Computed values

BaIr2P2 in No. 154, temperature: 300 / r²SCAN / lattice thermal conductivity along c at 300 K by the Boltzmann equation in r2SCAN: 8.40 W/(m K)
AlAsBeTe in No. 160, temperature: 300, grain: 20 / r²SCAN / lattice thermal conductivity along c at 300 K by the Boltzmann equation in r2SCAN: 46.70 W/(m K)
BeGeN2 in No. 33, temperature: 300 / r²SCAN / lattice thermal conductivity along c at 300 K by the Boltzmann equation in r2SCAN: 68.96 W/(m K)
wurtzite BeSe in No. 186, temperature: 300 / r2SCAN+rVV10 / lattice thermal conductivity along c at 300 K by the Boltzmann equation in r2SCAN: 83.93 W/(m K)
alpha-B3LaO6, temperature: 300 / r²SCAN / lattice thermal conductivity along c at 300 K by the Boltzmann equation in r2SCAN: 3.49 W/(m K)
Au2SbAsTe2 in Cc, temperature: 300 / r2SCAN+rVV10 / lattice thermal conductivity along c at 300 K by the Boltzmann equation in r2SCAN: 3.19 W/(m K)
NiO3Ra in No. 194, temperature: 300 / r²SCAN / lattice thermal conductivity along c at 300 K by the Boltzmann equation in r2SCAN: 58.79 W/(m K)
AlBe4Ir in No. 216, temperature: 300, grain: 20 / r2SCAN+rVV10 / lattice thermal conductivity along c at 300 K by the Boltzmann equation in r2SCAN: 30.30 W/(m K)
ordered Sn0.75Ge0.25Te in No. 160, temperature: 300 / r²SCAN / lattice thermal conductivity along c at 300 K by the Boltzmann equation in r2SCAN: 0.77 W/(m K)
Be3P4SeSn2 in No. 119, temperature: 300, grain: 20 / r²SCAN / lattice thermal conductivity along c at 300 K by the Boltzmann equation in r2SCAN: 17.25 W/(m K)
CsS6Sn4Tl3 in No. 4, temperature: 300 / r2SCAN+rVV10 / lattice thermal conductivity along c at 300 K by the Boltzmann equation in r2SCAN: 0.55 W/(m K)
AuCdCuSiTe4 in No. 82, temperature: 300 / r2SCAN+rVV10 / lattice thermal conductivity along c at 300 K by the Boltzmann equation in r2SCAN: 0.63 W/(m K)
Al4O12Sc2W in No. 148, temperature: 300 / r²SCAN / lattice thermal conductivity along c at 300 K by the Boltzmann equation in r2SCAN: 10.97 W/(m K)
Cs2ZnSnTe4 in C2/c, temperature: 300 / r2SCAN+rVV10 / lattice thermal conductivity along c at 300 K by the Boltzmann equation in r2SCAN: 0.19 W/(m K)
Mg3As2 in I41/acd, temperature: 300 / r2SCAN+rVV10 / lattice thermal conductivity along c at 300 K by the Boltzmann equation in r2SCAN: 2.80 W/(m K)
GaGeLiP2S2Zn in No. 113, temperature: 300 / r²SCAN / lattice thermal conductivity along c at 300 K by the Boltzmann equation in r2SCAN: 5.97 W/(m K)
AsGaSZn in No. 160, temperature: 300, grain: 20 / r²SCAN / lattice thermal conductivity along c at 300 K by the Boltzmann equation in r2SCAN: 19.45 W/(m K)
MgAs2 in I4122, temperature: 300 / r²SCAN / lattice thermal conductivity along c at 300 K by the Boltzmann equation in r2SCAN: 9.39 W/(m K)
SSe8 in No. 1, temperature: 300 / r2SCAN+rVV10 / lattice thermal conductivity along c at 300 K by the Boltzmann equation in r2SCAN: 1.85 W/(m K)
Al2BeCSe2 in No. 119, temperature: 300 / r²SCAN / lattice thermal conductivity along c at 300 K by the Boltzmann equation in r2SCAN: 32.33 W/(m K) / rise in the lattice thermal conductivity in r2SCAN at 300 K with one isotope of each element: 16.8 %
Mo3O12Y2 in No. 15, temperature: 300 / r²SCAN / lattice thermal conductivity along c at 300 K by the Boltzmann equation in r2SCAN: 1.22 W/(m K)
O12W3Y2 in No. 2, temperature: 300 / r²SCAN / lattice thermal conductivity along c at 300 K by the Boltzmann equation in r2SCAN: 1.40 W/(m K)
Ga2GeP4Zn in No. 82, temperature: 300 / r²SCAN / lattice thermal conductivity along c at 300 K by the Boltzmann equation in r2SCAN: 56.14 W/(m K) / rise in the lattice thermal conductivity in r2SCAN at 300 K with one isotope of each element: 9.9 %
As2GeSe2Zn3 in No. 115, temperature: 300 / r2SCAN+rVV10 / lattice thermal conductivity along c at 300 K by the Boltzmann equation in r2SCAN: 11.94 W/(m K)
Be2O3Zn in No. 36, temperature: 300 / r²SCAN / lattice thermal conductivity along c at 300 K by the Boltzmann equation in r2SCAN: 34.13 W/(m K)
CoAlO3 in R-3, temperature: 300, grain: 20 / r²SCAN / lattice thermal conductivity along c at 300 K by the Boltzmann equation in r2SCAN: 41.82 W/(m K)
ZnSiSb2 in I-42d, temperature: 300 / r²SCAN / lattice thermal conductivity along c at 300 K by the Boltzmann equation in r2SCAN: 19.82 W/(m K)
ordered HgAs0.5P1.5 in No. 4, temperature: 300 / r2SCAN+rVV10 / lattice thermal conductivity along c at 300 K by the Boltzmann equation in r2SCAN: 1.15 W/(m K)
Cu3Zn2AsO6 in R-3c, temperature: 300 / r²SCAN / lattice thermal conductivity along c at 300 K by the Boltzmann equation in r2SCAN: 7.45 W/(m K) / rise in the lattice thermal conductivity in r2SCAN at 300 K with one isotope of each element: 1.2 %
kesterite Ag2SnTe4Zn, temperature: 300 / r²SCAN / lattice thermal conductivity along c at 300 K by the Boltzmann equation in r2SCAN: 1.78 W/(m K)
AlCuHg2Te4 in No. 121, temperature: 300 / r²SCAN / lattice thermal conductivity along c at 300 K by the Boltzmann equation in r2SCAN: 1.06 W/(m K)
Al2In2SnTe4 in No. 5, temperature: 300 / r2SCAN+rVV10 / lattice thermal conductivity along c at 300 K by the Boltzmann equation in r2SCAN: 3.82 W/(m K)